First-principles data

Task: estimate the HSE06 result for a substitutional F impurity at the O site adjacent to a substitutional F impurity at the O site (F<sub>O</sub>–F<sub>O</sub>) in HfZrO<sub>4</sub> (space group Pc) (polar orthorhombic phase, Hf and Zr in alternate (001) planes, charge +1, spin 1/2, on the O site with 1 Hf and 2 Zr at a mean 2.11 Å and the O site with 2 Hf and 1 Zr at a mean 2.11 Å, about C1 symmetry, nucleus: Zr with 7 O at 2.03 to 2.30 Å, 3.47 Å from the atom with the most spin) (remark: hardly checked against measurements for such a metal; this charge is never the stable one; the orbital term is left out, and may be large; the isotropic part lacks core polarization).
Answer: axial ⁹¹Zr hyperfine coupling b (A∥ = a + 2b) 0.63 MHz

Q: What does PBEsol ΔSCF on r2SCAN+rVV10 geometries give for a Si atom (in Cl5Si2; bonded to 2 Cl and Si, and to Ge of the surface) of the adsorbed product of the step Ge-H* + Si2Cl6 → Ge-Si(SiCl3)Cl2* + HCl (SiCl3 = trichlorosilyl) on dimerized Ge(100) (2×1) with a monolayer of H, one on each dimer atom (θ = 0.78 nm⁻²) (remark: its lab check passed, but had no case like this; the product may have lower forms)?
A: The core-level Si 2p3/2 binding energy (from the vacuum level of the adsorbate-free surface, calibrated to one measured line) is 106.15 eV.

Task: estimate the rev-vdW-DF2 result for SnSSe(Se-Sn-S)/SnS<sub>2</sub> in AbC AbC stacking, SnSSe on top and its atoms listed from the bottom (registry given bottom first, anions in caps, strained to a shared lattice constant a) (remark: not checked against measurements).
Answer: valence band maximum relative to the vacuum above -6.390 eV and conduction band minimum relative to the vacuum above -5.718 eV

Task: estimate the HSE06 on r2SCAN geometries result for an O atom (bonded to 2 Ga and 1 Zn; 2.59 Å from the defect) at an O vacancy with one H 2.1 Å away (charge -1; as H on metal; the missing O was bonded to 3 Ga; the metals nearest to the vacant site are Ga at 1.5 Å, Ga at 1.7 Å, Ga at 2.5 Å, Ga at 3.5 Å and Zn at 3.5 Å) in amorphous Ga-Zn oxide (Ga:Zn = 5:1) (remark: such values missed their lab check; a learned potential made the glass; metals trap two of the electrons).
Answer: quadrupole coupling C_Q of ¹⁷O 5.23 MHz